Computed values

| compound | case | functional | remark | result |
|---|---|---|---|---|
| an Al vacancy near the interface of pseudomorphic Al0.5Ga0.5N on GaN(0001) | 3.5 Å into the Al0.5Ga0.5N from interface 2, the N face, (000-1), of GaN against Al0.5Ga0.5N, at a site bonded to 4 N | HSE06 | one site in one model; the defect moves or rebonds away from this site | net spin magnetic moment in charge state +4 1 Bohr magnetons; shortest N-N distance across the vacancy in charge state +4 1.26 angstrom; peak single-atom spin from Hirshfeld population analysis, on N, in the +4 charge state 0.75 Bohr magnetons |
| O interstitial near the amorphous Al2O3/amorphous In3GaZn2O8 interface | interface 2, 6.2 Å into a-In3GaZn2O8, bonds to 1 In + 2 O (q = +2) and to 2 In + 1 Zn (q = -2) | HSE06 | one site in one model | net spin magnetic moment in charge state +1 1 Bohr magnetons; minimum bond length at the O atom (O–O bond), charge state +1 1.442 angstrom; IAO charge of the O atom, charge state +1 -0.43 e; peak single-atom spin from Hirshfeld population analysis, on O, in the +1 charge state 0.80 Bohr magnetons |
| substitutional C on an O site with added F near the amorphous HfO2/amorphous InGaZnO4 interface | distance from interface 1 into the amorphous InGaZnO4: 0.9 Å | HSE06 | one site in one model | net spin magnetic moment in charge state +1 0.00 Bohr magnetons |
| Si DB (O_3 back-bonds) with added F, SiO2/Si(110) interface model 2 | distance from interface 1 into the amorphous SiO2: 3.5 Å | HSE06 | one site in one model | net spin magnetic moment in charge state 0 0.00 Bohr magnetons; distance from the F atom to its nearest bonded neighbor, Si, in the 0 charge state 1.567 angstrom; IAO charge of the F atom, charge state 0 -0.54 e |
| a Ga vacancy near the interface of pseudomorphic Al0.25Ga0.75N on GaN(0001) | 1.0 Å into the Al0.25Ga0.75N from interface 2, the N face, (000-1), of GaN against Al0.25Ga0.75N, at a site bonded to 4 N | HSE06 | one site in one model | net spin magnetic moment in charge state -2 1 Bohr magnetons; shortest N-N distance across the vacancy in charge state -2 3.47 angstrom; peak single-atom spin from Hirshfeld population analysis, on N, in the -2 charge state 0.74 Bohr magnetons |
| vacant N site near the interface of Si3N4 on both polar faces of GaN | 2.2 Å into amorphous Si3N4 from interface 2 (N face, (000-1), of GaN), site bonded to 3 Si | HSE06 | one site in one model | net spin magnetic moment in charge state 0 1 Bohr magnetons; shortest Si-Si distance across the vacancy in charge state 0 2.62 angstrom; peak single-atom spin from Hirshfeld population analysis, on Si, in the 0 charge state 0.46 Bohr magnetons |
| complex of one oxygen vacancy and 2 hydrogen atoms near the interface of amorphous Al2O3 with the β-Ga2O3(-201) substrate | distance from interface 1 into the amorphous Al2O3: 3.1 Å | HSE06 | one site in one model; its depth differs with its charge | net spin magnetic moment in charge state +2 0.00 Bohr magnetons |
| an extra Ag atom in hydrogenated amorphous silicon carbide (SiC:H) with 42% H | charge +1, mean over cells | r²SCAN | the glass is a bond-switching model | initial-state total magnetic moment for migration 0.0 Bohr magnetons; nearest-neighbor distance of Ag in the initial state of migration 1.90 angstrom; deformation energy of the glass, initial site of the hop 0.27 eV |